formula & system & theory & remark & energy of mixing from NiPS3 and NiPSe3 as such sheets [meV/atom] \\
\hline
NiPSeS$_{2}$ & freestanding sheet & PBE & not the ground state; doubtful: the cell and its end members may not have kept one structure & 4.746 \\